formula & space group & case & method & remark & change in rigid work of separation per Te atom relative to the pure crystal [eV] & ideal cleavage strength (rigid separation, estimated at the opening where the r2SCAN stress peaks) [GPa] & relative change in peak traction compared with the pure crystal, estimated at the r2SCAN peak opening [%] \\
\hline
Ir & Fm-3m & cleavage through a sheet of Te on Ir sites in the (111) plane, 3.91 Te per nm² or 1 per 4 primitive cells of the plane, neutral cell, cut between atomic planes 2.22 Å apart & RPBE on rescaled r2SCAN geometries & not checked against measurements & -1.92 & 26.5 & -28.8 \\
molybdenum (Mo) & Im$\bar{3}$m & cleavage along a (100) plane doped with Te at Mo sites, tellurium sheet concentration 2.52/nm², equivalent to 1 in every 4 primitive planar cells, neutral supercell, split at an interlayer distance of 1.58 Å & r2SCAN+rVV10 on r2SCAN geometries & not checked against measurements; r2SCAN probably overstates the clean faces' magnetism & -3.60 & 36.6 & -17.9 \\